Calculated properties

crystal; space group; case; functional; remark; net spin moment [Bohr magnetons per atom]
NiCu₃; P6̄m2, no. 187; (112̄0) surface, 7.5 Å film; HSE06; doubtful: the cells may be in different spin or electronic states, so their differences needn't come from the stated change; 0.24